First-principles data

MgCd2ZnO4 (Imma) by r²SCAN → Mg-projected ⟨ω_ph⟩ 295 cm^-1, Cd-projected ⟨ω_ph⟩ 139 cm^-1, Zn-projected ⟨ω_ph⟩ 159 cm^-1, O-projected ⟨ω_ph⟩ 359 cm^-1